[r²SCAN+rVV10] a free-standing (110) film of 8 cation layers cut from monoclinic (P21/c) Hf0.5Zr0.5O2, Hf and Zr in alternate planes, 1×2 cell, bare (remark: this method missed its lab check): relative change in interlayer spacing from the bulk value for cation layers 1 and 2 (layer 1 at the face with the higher vacuum level) = -16.8 %, relative change in interlayer spacing from the bulk value for cation layers 2 and 3 (layer 1 at the face with the higher vacuum level) = 7.5 %, relative change in interlayer spacing from the bulk value for cation layers 3 and 4 (layer 1 at the face with the higher vacuum level) = -5.3 %, relative change in interlayer spacing from the bulk value for cation layers 4 and 5 (layer 1 at the face with the higher vacuum level) = 3.1 %, relative change in interlayer spacing from the bulk value for cation layers 5 and 6 (layer 1 at the face with the higher vacuum level) = -5.4 %, relative change in interlayer spacing from the bulk value for cation layers 6 and 7 (layer 1 at the face with the higher vacuum level) = 7.3 %
[r²SCAN+rVV10] a free-standing (101) film of 8 cation layers cut from tetragonal (P42/nmc) ZrO2, indexed on a 3.6 × 3.6 × 5.2 Å cell, with 4 × (O replaced by 2 F) on each face per 45 Å² cell (remark: not checked against measurements; it may have no barrier to the lower form; only metastable): relative change in interlayer spacing from the bulk value for cation layers 1 and 2 (layer 1 at the face with the higher vacuum level) = 4.5 %, relative change in interlayer spacing from the bulk value for cation layers 2 and 3 (layer 1 at the face with the higher vacuum level) = 0.8 %, relative change in interlayer spacing from the bulk value for cation layers 3 and 4 (layer 1 at the face with the higher vacuum level) = 0.2 %, relative change in interlayer spacing from the bulk value for cation layers 4 and 5 (layer 1 at the face with the higher vacuum level) = 0.1 %, relative change in interlayer spacing from the bulk value for cation layers 5 and 6 (layer 1 at the face with the higher vacuum level) = 0.5 %, relative change in interlayer spacing from the bulk value for cation layers 6 and 7 (layer 1 at the face with the higher vacuum level) = 1.0 %
[r²SCAN+rVV10] substrate-free HfO2 film with a thickness of 6 cation layers, cut parallel to the (010) plane of the polar Pca21 crystal, c-axis polarization, NH-for-O substitution on both sides of the slab (1 per side, cell area 26 Å²) (remark: not checked against measurements): interlayer relaxation between cation layers 1 and 2 relative to the bulk (numbered from the surface, averaged over both faces) = 8.7 %, interlayer relaxation between cation layers 2 and 3 relative to the bulk (numbered from the surface, averaged over both faces) = -0.3 %, interlayer relaxation between cation layers 3 and 4 relative to the bulk (numbered from the surface, averaged over both faces) = 0.1 %
[r²SCAN+rVV10] 6-cation-layer unsupported (112) slab of anatase TiO2 (space group I41/amd), each surface carrying 1 added NH3 per 29 Å² (remark: not checked against measurements): interlayer relaxation between cation layers 1 and 2 relative to the bulk (numbered from the surface, averaged over both faces) = -1.8 %, interlayer relaxation between cation layers 2 and 3 relative to the bulk (numbered from the surface, averaged over both faces) = -0.2 %, interlayer relaxation between cation layers 3 and 4 relative to the bulk (numbered from the surface, averaged over both faces) = -0.5 %